{"formula": "CoPtGe2 (cobalt platinum germanide)", "sg": "#11", "case": "Au on the Co site (Au_Co), on 1 of 8 sublattice sites", "xc": "HSE06", "density of states within about 0.4 eV of the Fermi level [states/eV per atom]": 0.179}
{"formula": "Ca3NiIn3Ge2 (calcium nickel indium germanide)", "sg": "#189", "case": "(10-10)-oriented surface, slab thickness = 12.6 Å", "xc": "PBEsol", "surface energy [J/m²]": 1.0}
{"formula": "ZnCd5S3Se3", "sg": "#156", "case": "neutral vacancy on the Cd sublattice (V_Cd) (site 2 of 5), 36-site supercell, all Δμ = 0 relative to the elemental phases", "xc": "PBEsol", "remark": "doubtful", "defect formation energy [eV]": 3.2}
{"formula": "K2HgTe2 (potassium mercury telluride)", "sg": "#12", "case": "(010)-oriented surface, slab thickness = 14.1 Å", "xc": "r2SCAN", "ionization potential [eV]": 4.9}